mBJ run on low-pressure magnesium boron nitride finished: calculated offset of the smallest direct gap above E_g from the modified Becke–Johnson (mBJ) potential = 0.00 eV